Simulation summary

Within vdW-DF3-opt2, the (100) surface of GaSb (I-4m2) (8.2 Å film) (remark: doubtful: it includes the strain energy of another functional's geometry) is found to have a specific surface energy of 0.55 J/m².

Within r2SCAN+SOC, a (110)-oriented FrPbSb surface (No. 12) (t_film = 8.6 Å) (remark: doubtful: it includes the strain energy of another functional's geometry) is found to have a specific surface energy of 0.25 J/m².

Within LDA, a (001)-oriented CsTl2NbTe4 surface (No. 121) (t_film = 9.0 Å) (remark: doubtful: it includes the strain energy of another functional's geometry) is found to have a specific surface energy of 0.15 J/m².

a (100)-oriented orthorhombic beryllium silicon nitride surface (t_film = 5.0 Å) was studied in WC (remark: doubtful: it includes the strain energy of another functional's geometry), where its specific surface energy equals 2.53 J/m².

Within r²SCAN, a (100)-oriented Ta4Ga2C surface (No. 55) (t_film = 3.6 Å) is found to have a specific surface energy of 2.51 J/m².

a (010)-oriented YAlN2 surface (No. 33) (t_film = 3.5 Å) was studied in r²SCAN, where its specific surface energy equals 1.37 J/m².

Within HSE06, the (010) surface of SrSiO3 (Pna21) (5.6 Å film) is found to have a specific surface energy of 0.60 J/m².

Within PBEsol, the (110) surface of Mg2Sc2MnS6 (C2/m) (15.7 Å film) is found to have a specific surface energy of 0.79 J/m².

a (010)-oriented Pb5S2SeTe2 surface (No. 12) (t_film = 8.7 Å) was studied in PBEsol, where its specific surface energy equals 0.33 J/m².

a (110)-oriented NiAu4Cu5 surface (No. 123) (t_film = 6.2 Å) was studied in AM05 (remark: doubtful: it includes the strain energy of another functional's geometry), where its specific surface energy equals 1.76 J/m².

The (001) surface of Pd3AuSn (C2/c) (6.9 Å film) was studied in r2SCAN+SOC (remark: doubtful: it includes the strain energy of another functional's geometry), where its specific surface energy equals 1.12 J/m².

Within PBEsol, a (100)-oriented MoNi2Si2 surface (No. 127) (t_film = 10.1 Å) is found to have a specific surface energy of 2.49 J/m².

Within LDA, a (11-20)-oriented MoCo3Si5 surface (No. 156) (t_film = 7.5 Å) (remark: doubtful: it includes the strain energy of another functional's geometry) is found to have a specific surface energy of 2.35 J/m².

Within r2SCAN+SOC, a (100)-oriented CaIrPtSi2 surface (No. 129) (t_film = 4.1 Å) is found to have a specific surface energy of 1.55 J/m².

Within r²SCAN, a (001)-oriented CaSn2Bi2 surface (No. 63) (t_film = 9.2 Å) (remark: doubtful: it includes the strain energy of another functional's geometry) is found to have a specific surface energy of 0.42 J/m².

Within LDA, a (001)-oriented AgSn4Sb5 surface (No. 139) (t_film = 15.0 Å) (remark: doubtful: it includes the strain energy of another functional's geometry) is found to have a specific surface energy of 0.39 J/m².